Calculated properties

Formula & Space group & System & Functional & Result \\
\hline
IrMo3 & Pm-3n, No. 223 & slab: large & RPBE & adsorption energy of O by RPBE -1.53 eV \\
AlZnPt2 (112) & I4/mmm, No. 139 & - & RPBE & adsorption energy of O by RPBE 0.44 eV; adsorption energy of CO by RPBE -0.68 eV; adsorption energy of O less that of CO by RPBE 1.12 eV \\